MACE-MPA-0 (machine-learned potential) gives Zn substituting for Cu in CaMg2Cu2 (space group I4/mmm) (1 in 10) a substitution energy E_sub of -0.18 eV.
N12 predicts that a neutral oxygen interstitial (Oᵢ) in Co₅NiSe₈ (cobalt nickel selenide) (space group I4̄m2) (28-atom cell) has an electronic density of states near the Fermi level (within about 0.4 eV) of 0.630 states/eV per atom.